First-principles data

[PET-OMat-S (machine-learned potential)] Ag1 In1 Mg2 Se4 (I-42m): C44 = 20.43 GPa, Poisson's ratio νH in the Hill approximation = 0.352, isotropic aggregate VP = 3.802 km s⁻¹, transverse sound velocity vt of the polycrystalline aggregate = 1.815 km s⁻¹, Debye temperature from elastic wave velocities = 200.4 K
[PET-OMAD-S (machine-learned potential)] Hf2 In1 N1 (R3m): C44 = 72.02 GPa, Poisson's ratio νH in the Hill approximation = 0.281, isotropic aggregate VP = 4.382 km s⁻¹, transverse sound velocity vt of the polycrystalline aggregate = 2.419 km s⁻¹, Debye temperature from elastic wave velocities = 315.5 K
[PET-MAD-S 1.6 (machine-learned potential)] Li2SiF6 (lithium fluorosilicate) (P-31m): C44 = 44.02 GPa, Poisson's ratio νH in the Hill approximation = 0.217, isotropic aggregate VP = 6.440 km s⁻¹, transverse sound velocity vt of the polycrystalline aggregate = 3.873 km s⁻¹, Debye temperature from elastic wave velocities = 613.8 K
[PET-MAD-S 1.6 (machine-learned potential)] K5 Li1 O2 Po1 (P4/mmm): C44 = 9.08 GPa, Poisson's ratio νH in the Hill approximation = 0.281, isotropic aggregate VP = 3.658 km s⁻¹, transverse sound velocity vt of the polycrystalline aggregate = 2.018 km s⁻¹, Debye temperature from elastic wave velocities = 217.9 K
[SevenNet-l3i5 (machine-learned potential)] Ga1 Ir3 (P4/mmm): C44 = 62.37 GPa, Poisson's ratio νH in the Hill approximation = 0.383, isotropic aggregate VP = 4.441 km s⁻¹, transverse sound velocity vt of the polycrystalline aggregate = 1.934 km s⁻¹, Debye temperature from elastic wave velocities = 265.9 K
[PET-OMat-S+D3(BJ) (machine-learned potential)] Zn5S2Se2Te (R3m): C44 = 22.86 GPa, Poisson's ratio νH in the Hill approximation = 0.308, isotropic aggregate VP = 4.436 km s⁻¹, transverse sound velocity vt of the polycrystalline aggregate = 2.336 km s⁻¹, Debye temperature from elastic wave velocities = 275.9 K
[PET-OMAD-S (machine-learned potential)] Be1 H1 Sb1 Sr1 (P3m1): C44 = 39.70 GPa, Poisson's ratio νH in the Hill approximation = 0.200, isotropic aggregate VP = 4.489 km s⁻¹, transverse sound velocity vt of the polycrystalline aggregate = 2.749 km s⁻¹, Debye temperature from elastic wave velocities = 342.3 K
[PET-OMat-S (machine-learned potential)] Ir3 Ni1 Si2 (P-4m2): C44 = 38.84 GPa, Poisson's ratio νH in the Hill approximation = 0.374, isotropic aggregate VP = 4.826 km s⁻¹, transverse sound velocity vt of the polycrystalline aggregate = 2.164 km s⁻¹, Debye temperature from elastic wave velocities = 298.1 K